Simulation summary

When CuMgInTe3 in C222_1 is calculated with DFT (r2SCAN), the average volume per atom is 31 Å³/atom. We ran DFT (r2SCAN) on rock-salt scandium monoantimonide and found that its shear modulus is 41 GPa and its Young's modulus E is 103 GPa. When Hf3NbC4 in R-3m is calculated with Eliashberg theory (on r2SCAN's linear response, with PBEsol's spin-orbit correction), the ξ_0 (clean limit, r2SCAN + any SOC correction) is 139 nm, the product λ⟨ω²⟩ of EPC constant and mean square phonon frequency in r2SCAN, with any SOC correction is 1118 meV² and the logarithmic average phonon frequency ω_log is 29.9 meV. We ran DFT (r2SCAN) on Ho2O3 in Ia-3 and found that its E_form is -3.9 eV/atom. Experimentally, Ho2O3 (Ia-3) has a formation enthalpy of -1880.7 kJ/mol, or -3.8984 eV/atom (C-type, 298 K). We ran Eliashberg theory (on r2SCAN's linear response, with PBEsol's spin-orbit correction) on ZrTa2N in P4/nmm and found that its ξ_0 (clean limit, r2SCAN + any SOC correction) is 210 nm, its product λ⟨ω²⟩ of EPC constant and mean square phonon frequency in r2SCAN, with any SOC correction is 305 meV² and its logarithmic average phonon frequency ω_log in r2SCAN, including any spin-orbit correction is 15.9 meV. When a (001)-oriented ThSiTe surface in I4/mmm is calculated with DFT (r2SCAN), the specific surface energy is 0.2 J m⁻². When CaCu2O4 in I4_1/amd is calculated with hybrid DFT (HSE06), the maximum phonon frequency ω_max at Γ (HSE06, no NAC) is 711 cm-1. When Sb2Se3 (diantimony triselenide) in Pnma is calculated with HSE06+D3, the computed electronic band gap is 1.4 eV. Measurements on it find a band gap of 1.2 eV (300 K).